Simulation summary

Formula	System	Theory	Remark	Result
the reaction Pt(CH3)(cod)* → Pt(cod)* + CH3* on Si-terminated PtSi(011) (axes b < a < c)	cod: 1,5-cyclooctadiene	RPBE//rev-vdW-DF2	this method puts whole depositions too far uphill	reaction energy (each species adsorbed separately) -1.76 eV
the reaction CHCHO* → C2H2* + O* on Rh(211)	-	RPBE//rev-vdW-DF2	not checked against measurements	reaction energy (each species adsorbed separately) -0.24 eV
reaction WHCp2* → WH(Cp)* + (Cp)* on W(110)	-	optB88-vdW//rev-vdW-DF2	this method puts whole depositions too far uphill	reaction energy (each species adsorbed separately) -0.32 eV
surface reaction Al(CH3CH(CH2)CH3)3F(ads) → Al(CH3CH(CH2)CH3)3(ads) + F(ads) on RuAl(100) with Al termination	-	r²SCAN+rVV10//rev-vdW-DF2	this method puts whole depositions too far uphill	reaction energy (each species adsorbed separately) 0.59 eV
amorphous HfO2 with 6.7 OH per nm²	reaction Hf(NEtMe)4 → HfC12H32N4(H)* (in which the surface's O-H bond parts, with what it took from the surface in brackets; Hf(NEtMe)4 = tetrakis(ethylmethylamido)hafnium) at a full inhibitor layer of butylphosphonic acid (bound by BuPO3H2 + OH* → PC4H10O3* + H2O; 3.3 per nm²), less one molecule per cell,, 1.19 nm² cell	optB88-vdW//r²SCAN+rVV10	not checked against measurements; one patch of a glass that a learned potential made	reaction energy (from the separated reactants to the adsorbed products) -2.33 eV
OH-covered a-SiO2 with 4.1 OH nm⁻²	reaction O-H* + (O)2ZrCl2* → (O)3ZrCl* + HCl (later ligand exchange; following O-H* + ZrCl4 → O-ZrCl3* + HCl and then O-H* + O-ZrCl3* → (O)2ZrCl2* + HCl; the grafted Zr is bonded to two O and one OH of the surface), 1.45 nm² simulation cell	RPBE//r²SCAN+rVV10	not checked against measurements; one patch of a glass that a learned potential made	reaction energy (to the separated products) 0.87 eV; reaction energy (to the adsorbed products, before desorption) 0.68 eV; desorption energy of the gaseous product 0.19 eV
SiF2I(ads) → SiFI(ads) + F(ads) on Si-terminated NiSi2(111)	-	rev-vdW-DF2	not checked against measurements	reaction energy (each species adsorbed separately) 0.14 eV
reaction Mo(CH3C(CH2)(CH3)N)((CH3)3CN)(N(CH3)2)2* → Mo((CH3)3CN)(N(CH3)2)2* + CH3C(CH2)(CH3)N* on Mo(110)	-	optB88-vdW//rev-vdW-DF2	this method puts whole depositions too far uphill	reaction energy (each species adsorbed separately) -1.57 eV
bare TiC(100) slab	reaction MoO2Cl2 → MoOCl2* + O*, 1.21 nm² periodic slab model	optB88-vdW//r²SCAN+rVV10	not checked against measurements; a structure isn't fully relaxed	reaction energy (from the separated reactants to the adsorbed products) -2.12 eV
(0001) surface of GaN with three quarters of the topmost gallium atoms capped by OH and the remainder by H2O	etch step *Ga + *OH + HCl(g) → *Ga-Cl + H2O(g) (HCl turning OH into H2O), in-plane supercell area: 1.05 nm2	rev-vdW-DF2//r²SCAN+rVV10	not checked against measurements; other bonds change too; the polar slab has an unscreened field; the surface is metastable, as it has a lower form	reaction energy (from the separated reactants to the separated products) -0.21 eV; reaction energy (from the separated reactants to the adsorbed products, before desorption) -0.58 eV
the reaction Ni(CH3C(O)CC(CH3)O)* → Ni* + CH3C(O)CC(CH3)O* on Al/Ni-terminated NiAl(110)	-	RPBE//rev-vdW-DF2	this method puts whole depositions too far uphill	reaction energy (each species adsorbed separately) 0.09 eV
reaction CHOH(a) → HCO(a) + H(a) on δ-Ni2Si(100), Ni termination, b < a < c axis convention	-	r²SCAN+rVV10//rev-vdW-DF2	not checked against measurements	reaction energy (each species adsorbed separately) -0.56 eV
the reaction SiFCH3* → CH3* + SiF* on Si-terminated MnP-type RhSi(011) (axes b < a < c)	-	r²SCAN+rVV10//rev-vdW-DF2	not checked against measurements	reaction energy (each species adsorbed separately) 0.17 eV
clean (0001) facet of Ru	reaction HfI4 → HfI3* + I* at a full inhibitor layer of ethanol (bound by EtOH → C2H5O* + ½ H2; 5.7 per nm²), 1.57 nm² periodic slab model	r²SCAN+rVV10	not checked against measurements; a product has no bond to the surface, and might desorb; includes a rearrangement of the surface; other bonds change too; the inhibitors move aside, over an unknown barrier	reaction energy (from the separated reactants to the adsorbed products) -3.89 eV
the reaction SiHI3* → SiI3* + H* on Cu(111)	-	RPBE//rev-vdW-DF2	not checked against measurements	reaction energy (each species adsorbed separately) -0.99 eV
amorphous Si3N4 surface with 4.3 NH2 nm⁻² and 4.3 NH nm⁻²	reaction NH2* + benzaldehyde → N=C7H6* + H2O, 1.16 nm² periodic slab model	HSE06-D3(BJ)//r²SCAN+rVV10	not checked against measurements; its edge-sharing tetrahedra may be unusually reactive; one patch of a glass that a learned potential made; the slab has a lower form	reaction energy (from the separated reactants to the adsorbed products) -0.85 eV; reaction energy (from the separated reactants to the separated products) -0.23 eV; desorption energy of the gaseous product 0.62 eV
TaF5(ad) + Al(N(CH3)2)2(ad) → TaF4(ad) + Al(N(CH3)2)2F(ad) on Al3Ta(110) (Al-terminated)	-	rev-vdW-DF2	this method puts whole depositions too far uphill	reaction energy (each species adsorbed separately) -0.90 eV
decomposition of surface-bound cyclo[CH(SiI)CHCHCHCH] to surface cyclopentadienyl and surface SiI on NbSi2(10-12) terminated by Si	-	r²SCAN+rVV10//rev-vdW-DF2	not checked against measurements; a pose with a barely broken bond is lower	reaction energy (each species adsorbed separately) -0.39 eV
H-covered Ge(001)-2×1, with one Sb atom as the first atom's partner in its dimer	reaction H* + H* → H2(g) (recombinative desorption) at neighbouring atoms of two dimers in one row (Ge-H and Ge-H), no H on Sb, 2.56 nm² cell	HSE06-D3(BJ)//r²SCAN+rVV10	not checked against measurements	reaction energy (to the separated products) 1.60 eV; reaction energy (to the adsorbed products, before desorption) 1.49 eV; desorption energy of the gaseous product 0.10 eV
COOH(ads) → CO2(ads) + H(ads) on Si-terminated TaSi2(10-12)	-	rev-vdW-DF2	not checked against measurements; the surface itself rearranges	reaction energy (each species adsorbed separately) -0.15 eV
surface reaction Co(CH2CHCH2)(CO)_ads → Co(CH2CHCH2)_ads + CO_ads at the Co/Si-terminated (100) surface of CoSi	-	RPBE//rev-vdW-DF2	this method puts whole depositions too far uphill	reaction energy (each species adsorbed separately) -0.27 eV
reaction (EtCp)* → cyclo[C(CHCH3)CHCHCHCH]* + H* on Si-terminated IrSi(011) (axes b < a < c)	-	optB88-vdW//rev-vdW-DF2	not checked against measurements	reaction energy (each species adsorbed separately) -0.06 eV
CH2CHC(O)CHCHCHCH + O → CH2CHC(O)CHCHCHC + OH reaction with all species adsorbed on Ni(111)	-	r²SCAN+rVV10//rev-vdW-DF2	not checked against measurements; close to its periodic image, so may depend on the cell's size	reaction energy (each species adsorbed separately) 0.01 eV
dissociation of adsorbed CH2CHCHC into adsorbed CHCHCHC and adsorbed H on the Ru/Si-terminated (110) surface of CsCl-type RuSi	-	RPBE//rev-vdW-DF2	not checked against measurements	reaction energy (each species adsorbed separately) 0.64 eV
amorphous Ta2O5 film surface with an areal OH density of 4.7/nm²	reaction O-H* + Hf(OtBu)4 → O-Hf(OtBu)3* + tBuOH (Hf(OtBu)4 = tetrakis(tert-butoxo)hafnium), 1.27 nm² periodic slab model	ωB97M-V//r²SCAN+rVV10	not checked against measurements; one patch of a glass that a learned potential made; the slab has a lower form	reaction energy (from the separated reactants to the adsorbed products) -2.44 eV; reaction energy (from the separated reactants to the separated products) -1.35 eV; desorption energy of the gaseous product 1.09 eV
TiO2 (amorphous)	reaction Ti-O + H2 → Ti-H + H-O of one molecule with one Ti-O bond, one bond selected for low ETS, r = 1.83 Å, CN(attacked Ti) = 6 O, CN(leaving O) = 2 Ti, θ(Ti–O–Ti) = 146°	r²SCAN+rVV10	this method missed its lab check on reaction energies; a learned potential made the glass; other bonds change too; the search is unsure in glasses with a metal; reducing the cations instead may be far more favourable; the attacked bond doesn't fully break	reaction energy (from the free gas and the empty glass, negative if favourable) 0.78 eV
the reaction Mo(NH3)Br4* → Mo(NH2)Br4* + H* on Mo/N-terminated β-Mo2N(001)	-	RPBE//rev-vdW-DF2	this method puts whole depositions too far uphill	reaction energy (each species adsorbed separately) -0.17 eV
CH3F(ads) → CH3(ads) + F(ads) on Al-terminated Al3Ti(110)	-	RPBE//rev-vdW-DF2	not checked against measurements	reaction energy (each species adsorbed separately) -1.76 eV
amorphous Al2O3 film surface with an areal OH density of 7.2/nm²	reaction O-H* + WF6 → O-WF5* + HF at a full inhibitor layer of bis(dimethylamino)dimethylsilane (bound by SiMe2(NMe2)2 + H* → SiC4H12N* + C2H7N; 1.8 per nm²), 1.11 nm² periodic slab model	HSE06-D3(BJ)//r²SCAN+rVV10	not checked against measurements; one patch of a glass that a learned potential made; the slab has a lower form	reaction energy (from the separated reactants to the adsorbed products) -0.68 eV; reaction energy (from the separated reactants to the separated products) -1.25 eV
CoH(PF3)* dissociation to CoH* + PF3* on CoSi2(111)-Si	-	RPBE//rev-vdW-DF2	this method puts whole depositions too far uphill	reaction energy (each species adsorbed separately) 0.62 eV
surface step Mo(CO)(ads) → Mo(ads) + CO(ads) on Mo5Si3(110) with Si termination	-	rev-vdW-DF2	this method puts whole depositions too far uphill	reaction energy (each species adsorbed separately) 0.81 eV
decomposition of surface-bound CH2CHCHC to surface-bound CHCHCHC and hydrogen adatom on Ir(111)	-	RPBE//rev-vdW-DF2	not checked against measurements	reaction energy (each species adsorbed separately) 0.05 eV